Simulation summary

Q: What does GGA-PBEsol give for CsMnBiCl6 (space group P312)?
A: The softest optical mode frequency at q = 0 (negative if unstable) is 31.09 cm^-1.

Q: What does MACE-MPA-0+D3(BJ) (machine-learned potential) give for LuAlH6 (space group R-3m) (at 2 GPa)?
A: The volume per atom is 7.5 Å3/atom.